[PET-OMat-S (machine-learned potential)] strontium aluminum tantalate (C2/m, #12), Mg substituting for Al, 1/4 substitution: substitution energy E_sub = 2.22 eV